DFT results

| Compound | Space group | Case | Theory | Remark | Result |
|---|---|---|---|---|---|
| NiSnSb (010) | Pmn2₁ | thickness t = 10.9 Å | HSE06 | - | calculated band gap 0.00 eV |
| Ag3AsSe4 | P-43m | neutral Ag-on-Se antisite, 32-atom cell | AM05 | - | average DOS within approximately ±0.4 eV of the Fermi level 0.371 states/eV per atom |
| ZrMn₂B₂ (100) | I4/mmm | thickness t = 11.8 Å | HISS | - | average DOS within approximately ±0.2 eV of the Fermi level 0.332 states/eV per atom; spin polarization near the Fermi level 15.60 %; maximum site-projected spin moment 4.088 Bohr magnetons |
| Fe₆In₂B | P6̄2m | - | PBEsol | - | c44 77.32 GPa; maximum phonon frequency at Γ (simulation cell) 590.3 cm^-1; ν_VRH 0.368 |
| Pt₄Se₃S | Pm3̄m | - | HSE06 | - | calculated band gap 0.00 eV |
| SrLaCu₂Sb₂ (112̄0) | P3̄m1 | thickness t = 6.6 Å | SG4 | - | average DOS within approximately ±0.2 eV of the Fermi level 0.505 states/eV per atom |
| HfZr₂Rh₃ | Immm | - | r2SCAN | - | cell length a 3.256 Å; b 4.372 Å; unit-cell parameter c 15.07 Å; ρ_calc 10.37 g cm⁻³; mean nearest-neighbour distance 2.719 Å; shortest interatomic contact 2.705 Å |
| Zr₅Zn (110) | P4/mmm | thickness t = 8.9 Å | r2SCAN | - | average DOS within approximately ±0.2 eV of the Fermi level 1.460 states/eV per atom |
| YIrPtSi₂ (100) | P4/nmm | thickness t = 4.1 Å | HSE06 | - | average DOS within approximately ±0.2 eV of the Fermi level 0.622 states/eV per atom |
| Cd₂Sn₂PAs₃ | C2 | - | HSE06 | - | heat of formation -0.19 eV per atom |
| Ag₃Te (111) | Pm3̄m | thickness t = 9.8 Å | r2SCAN | - | mean nearest-neighbour distance 2.919 Å; height difference between the highest and lowest nuclei in the film 8.052 Å; shortest interatomic contact 2.842 Å |
| Ir₄Ni₅ (110) | I4/mmm | thickness t = 11.0 Å | PBEsol | - | average DOS within approximately ±0.2 eV of the Fermi level 1.678 states/eV per atom |
| BaSc₂Se₄O₁₂ | P1̄ | gallium replacing selenium (Ga_Se) (site 2 of 2), sublattice concentration 1/8 | PBEsol | - | total spin magnetic moment of the cell 0.999 Bohr magnetons; maximum site-projected spin moment 0.067 Bohr magnetons |
| CaAuSb | - | (101̄0)-oriented film, thickness of about 8 Å, with substitution of the outermost Au by Ag | PBEsol | - | conduction band minimum below the vacuum level 4.09 eV |
| Mg2NbPd3 | P4/mmm | (110) surface, 10.3 Å film | PBEsol | - | calculated band gap 0.00 eV |
| Cu₂InAlO₄ | Pmma | neutral antisite copper on the indium sublattice (Cu_In), 32-atom host supercell | r2SCAN | - | average outward relaxation of the first-neighbor shell around the defect -0.048 Å; maximum displacement of a host atom from its unrelaxed position 0.107 Å |
| Hf₅Co₂Pt | Fmmm | copper replacing cobalt (Cu_Co), sublattice concentration 1/8 | r2SCAN | - | average DOS within approximately ±0.4 eV of the Fermi level 0.951 states/eV per atom |
| MnPdAl2 | P4/mmm | (110) surface, 8.0 Å film | TM | - | WF 4.79 eV |
| Ni₅Cu₂ | C2/m | - | EAM (force field) | - | Debye temperature derived from elastic moduli 446.6 K |
| antiperovskite MgCo₃C | Pm3̄m | - | PBEsol | - | average DOS within approximately ±0.4 eV of the Fermi level 0.912 states/eV per atom; spin polarization near the Fermi level -28.31 %; maximum site-projected spin moment 0.380 Bohr magnetons |
| Al₈P₅BiAs₂ | Pm | - | LC-ωPBE | doubtful: it includes the strain energy of another functional's geometry | mixing energy relative to Al₈P₅As₃ and Al₈P₅Bi₃ in the Pm structure 9.311 meV per atom |
| InBiO₂ (101̄0) | P6₃/mmc | thickness t = 11.6 Å | HSE06 | doubtful | average DOS within approximately ±0.2 eV of the Fermi level 0.099 states/eV per atom |
| ZrIrPtZn | I4̄m2 | - | PET-OMAD-S (machine-learned potential) | - | bulk modulus B 197 GPa |
| FeCo₃Pd₂ (112̄0) | P3m1 | thickness t = 5.2 Å | PBEsol | - | WF 4.55 eV |
| Ag₃Cu₂ | P4mm | - | LDA | - | average DOS within approximately ±0.2 eV of the Fermi level 0.299 states/eV per atom |
| MgGeF₄ | P1 | freestanding sheet, 2-layer slab | HLE16 | - | ionization potential (IP) 8.29 eV |
| TaMoTe₄ | Pmn2₁ | freestanding sheet, layer count 1 | HSE06+D3(BJ) | doubtful | WF 5.06 eV |
| OsGa₂ | Fddd | neutral missing gallium atom (v_Ga), gallium-rich, 36 atoms/cell | PBEsol | - | defect formation enthalpy ΔHf 2.85 eV |
| NbRuSi | P6̄2m | - | MACE-MPA-0 (machine-learned potential) | - | heat of formation -0.67 eV per atom |
| KRuPb₂O₆ (010) | P2₁/c | thickness t = 6.3 Å | r2SCAN | - | conduction band minimum below the vacuum level 5.19 eV |
| HfRuCoAl (110) | F4̄3m | thickness t = 4.3 Å | HSE06 | - | WF 4.21 eV |
| Ti₅Ta₅Si₆ | Amm2 | - | r2SCAN | - | cell length a 5.065 Å; b 13.16 Å; unit-cell parameter c 7.367 Å |